Calculated properties

Compound & Space group & System & Functional & Remark & Result \\
\hline
Nb$_3$B$_4$ & #71 & - & DFT (LDA) & - & density of states within about 0.2 eV of the Fermi level 0.291 states/eV per atom \\
InY$_3$N & #221 & under biaxial strain of +1.5% in the (001) plane & BEEF-vdW & - & density of states within about 0.2 eV of the Fermi level 0.437 states/eV per atom; energy relative to the unstrained cell 5.774 meV/atom; mean in-plane stress, positive in tension 2.680 GPa \\
Ti$_2$Si & #129 & - & DFT (LDA) & - & density of states within about 0.2 eV of the Fermi level 0.846 states/eV per atom \\
HfTiZrN$_3$ & #44 & lattice fixed to that of ZrTiNbN$_3$ & DFT (LDA) & - & density of states within about 0.2 eV of the Fermi level 0.368 states/eV per atom \\
Ga$_3$BP$_3$Sb & #38 & - & DFT-r2SCAN & - & density of states within about 0.2 eV of the Fermi level 0.037 states/eV per atom \\
ordered Mg$_{0.5}$Zn$_{1.5}$Ni & #191 & lattice fixed to that of MgPd$_2$Zn$_3$ & rev-vdW-DF2 & - & density of states within about 0.2 eV of the Fermi level 0.462 states/eV per atom; largest spin moment on one atom 0.000 μB \\
MoTa & #227 & - & DFT-r2SCAN & - & density of states within about 0.2 eV of the Fermi level 0.699 states/eV per atom; mean Fermi velocity 6.832 10⁵ m/s; Drude plasma energy (mean over directions) 7.953 eV; resistivity times mean free path, ρλ (mean over directions) 6.393 10⁻¹⁶ Ω m² \\
WTaSe$_2$Te$_2$ & #187 & - & TASK & - & density of states within about 0.2 eV of the Fermi level 0.537 states/eV per atom \\
Zr3Sn & Cmcm & on the lattice of Ti3Sn & DFT-HSE06 & - & density of states within about 0.2 eV of the Fermi level 0.452 states/eV per atom \\
TaZr & #129 & - & DFT (LDA) & - & density of states within about 0.2 eV of the Fermi level 1.335 states/eV per atom; mean Fermi velocity 3.887 10⁵ m/s \\
GaPt & #194 & - & OFR2 & - & density of states within about 0.2 eV of the Fermi level 0.239 states/eV per atom \\
LaSc2Si3 & P4/mmm & on the lattice of LaSc2Al3 & DFT-PBEsol & - & density of states within about 0.2 eV of the Fermi level 0.969 states/eV per atom; Drude plasma energy (mean over directions) 3.833 eV; Drude plasma energy (in the basal plane) 4.091 eV; Drude plasma energy (along c) 3.258 eV; resistivity times mean free path, ρλ (mean over directions) 13.09 10⁻¹⁶ Ω m²; resistivity times mean free path, ρλ (in the basal plane) 11.41 10⁻¹⁶ Ω m² \\
3R-NbSe$_2$ & #160 & under biaxial strain of +1% in the (0001) plane & GFN1-xTB (tight binding) & doubtful: it relaxed to a cell whose proportions differ from the given one's by over 8% & density of states within about 0.2 eV of the Fermi level 1.538 states/eV per atom; mean Fermi velocity 1.150 10⁵ m/s; energy relative to the unstrained cell 1.483 meV/atom; mean in-plane stress, positive in tension 1.039 GPa \\
SnCu$_2$Au$_2$Sb & #107 & - & r2SCAN+rVV10 & - & density of states within about 0.2 eV of the Fermi level 0.291 states/eV per atom \\
L12 Co$_3$Ta & #221 & under biaxial strain of +1.6% in the (111) plane & DFT-PBEsol & - & density of states within about 0.2 eV of the Fermi level 1.023 states/eV per atom; mean Fermi velocity 2.456 10⁵ m/s; energy relative to the unstrained cell 10.55 meV/atom; mean in-plane stress, positive in tension 8.742 GPa \\
AgZn$_5$ & #123 & - & DFT-r2SCAN & - & density of states within about 0.2 eV of the Fermi level 0.265 states/eV per atom; Drude plasma energy (mean over directions) 9.297 eV; Drude plasma energy (in the basal plane) 9.454 eV; Drude plasma energy (along c) 8.975 eV; resistivity times mean free path, ρλ (mean over directions) 8.056 10⁻¹⁶ Ω m²; resistivity times mean free path, ρλ (in the basal plane) 7.854 10⁻¹⁶ Ω m² \\
V2CGe & R3m & - & rSCAN & - & density of states within about 0.2 eV of the Fermi level 0.645 states/eV per atom; mean Fermi velocity 2.942 10⁵ m/s; energy relative to the P63/mmc structure 35.56 meV/atom \\
GaNi$_2$Si & #123 & - & DFT-r2SCAN & - & density of states within about 0.2 eV of the Fermi level 0.236 states/eV per atom; mean Fermi velocity 8.094 10⁵ m/s; Drude plasma energy (mean over directions) 6.218 eV; Drude plasma energy (in the basal plane) 6.696 eV; Drude plasma energy (along c) 5.132 eV; resistivity times mean free path, ρλ (mean over directions) 11.02 10⁻¹⁶ Ω m² \\
GaLaInCa & #216 & - & LAK & - & density of states within about 0.2 eV of the Fermi level 0.639 states/eV per atom; mean Fermi velocity 5.812 10⁵ m/s \\
TiNi6In & P4/mmm & on the lattice of VNi6In & DFT (LDA) & - & density of states within about 0.2 eV of the Fermi level 0.754 states/eV per atom \\
GaCo$_2$Ge & #225 & under biaxial strain of +3% in the (001) plane & DFT-PBEsol & - & density of states within about 0.2 eV of the Fermi level 0.490 states/eV per atom; mean Fermi velocity 3.801 10⁵ m/s; spin polarisation near the Fermi level 19.99 %; largest spin moment on one atom 0.639 μB; energy relative to the unstrained cell 16.05 meV/atom; mean in-plane stress, positive in tension 7.103 GPa \\
CuPb$_2$S$_3$ & #71 & - & r2SCAN+SOC & - & density of states within about 0.2 eV of the Fermi level 0.155 states/eV per atom \\
Zn$_5$Ni$_4$Ag & #123 & - & DFT (LDA) & - & density of states within about 0.2 eV of the Fermi level 0.371 states/eV per atom \\
Sn$_2$AuSrSi & #107 & - & DFT (LDA) & - & density of states within about 0.2 eV of the Fermi level 0.262 states/eV per atom \\
PtMn$_2$B$_2$ & #65 & - & LAK & - & density of states within about 0.2 eV of the Fermi level 0.365 states/eV per atom; spin polarisation near the Fermi level -0.76 %; largest spin moment on one atom 3.493 μB \\
GaPtBa & #129 & - & vdW-DF-C09 & - & density of states within about 0.2 eV of the Fermi level 0.697 states/eV per atom \\
ordered EuGa$_{0.5}$Al$_{0.5}$ & #160 & - & r2SCAN+D3(BJ) & doubtful: it relaxed to a cell whose proportions differ from the given one's by over 8% & density of states within about 0.2 eV of the Fermi level 1.004 states/eV per atom; mean Fermi velocity 2.087 10⁵ m/s; spin polarisation near the Fermi level 60.59 %; shear modulus (Hill average) 20.80 GPa; Young's modulus (Hill average) 50.09 GPa; elastic constant C11 86.62 GPa \\
romarchite (SnO) & - & -1% [110] uniaxial strain & v2-sregTM & - & density of states within about 0.2 eV of the Fermi level 0.046 states/eV per atom \\
SnNi$_6$Hf & #123 & - & TM & - & density of states within about 0.2 eV of the Fermi level 0.378 states/eV per atom \\
CaF2-type Al$_2$Pt & - & -2.4% [001] uniaxial strain & OFR2 & - & density of states within about 0.2 eV of the Fermi level 0.394 states/eV per atom; mean Fermi velocity 9.825 10⁵ m/s; energy relative to the unstrained cell 3.051 meV/atom; uniaxial stress, positive in tension -2.454 GPa \\
InLi$_2$CaS$_4$ & #121 & lattice fixed to that of CaAg$_2$InS$_4$ & r2SCAN+D3(BJ) & - & density of states within about 0.2 eV of the Fermi level 0.912 states/eV per atom \\
Zn$_2$PdNi$_2$Ca & #164 & - & HSE03 & - & density of states within about 0.2 eV of the Fermi level 0.336 states/eV per atom; shear modulus (Hill average) 33.51 GPa; Young's modulus (Hill average) 88.00 GPa; elastic constant C11 169.7 GPa; elastic constant C12 77.33 GPa; elastic constant C13 45.42 GPa \\